With r2SCAN, we obtain for Ti₆ZnAl₂ in C2/m, #12 a mean Bader charge on titanium atoms of 0.60 e, a mean Bader charge on zinc atoms of -1.20 e and a mean Bader charge on aluminum atoms of -1.05 e.
With r2SCAN+rVV10, we obtain for C₁₈H₁₃BrSe in P1̄, #2 a mean Bader charge on carbon atoms of -0.05 e, a mean Bader charge on hydrogen atoms of 0.05 e, a mean Bader charge on selenium atoms of 0.32 e and a mean Bader charge on bromine atoms of -0.10 e.
Calculations on Ta₂MoSe₆ in C2/m, #12 with r2SCAN+rVV10 yield a mean Bader charge on tantalum atoms of 1.76 e, a mean Bader charge on molybdenum atoms of 0.89 e and a mean Bader charge on selenium atoms of -0.73 e.
Calculations on Sc₄Hf₂C₃S₃ in C2/c, #15 with r2SCAN yield a mean Bader charge on scandium atoms of 1.72 e, a mean Bader charge on hafnium atoms of 1.99 e, a mean Bader charge on carbon atoms of -2.21 e and a mean Bader charge on sulfur atoms of -1.41 e.
Calculations on Na₄Si₂S₅ in P1̄, #2 with r2SCAN yield a mean Bader charge on sodium atoms of 0.87 e, a mean Bader charge on silicon atoms of 1.99 e and a mean Bader charge on sulfur atoms of -1.49 e.
Calculations on BaMnBiF in P4/nmm with r2SCAN+rVV10 yield a mean Bader charge on barium atoms of 1.54 e, a mean Bader charge on manganese atoms of 0.62 e, a mean Bader charge on bismuth atoms of -1.29 e and a mean Bader charge on fluorine atoms of -0.87 e.
With r2SCAN+rVV10, we obtain for C₁₆H₁₇NO₅ in P1̄, #2 a mean Bader charge on carbon atoms of 0.28 e, a mean Bader charge on hydrogen atoms of 0.17 e, a mean Bader charge on oxygen atoms of -1.24 e and a mean Bader charge on nitrogen atoms of -1.19 e.
With r2SCAN, we obtain for NaAgPtF6 in P-31c a mean Bader charge on sodium atoms of 0.91 e, a mean Bader charge on silver atoms of 0.89 e, a mean Bader charge on platinum atoms of 1.99 e and a mean Bader charge on fluorine atoms of -0.63 e.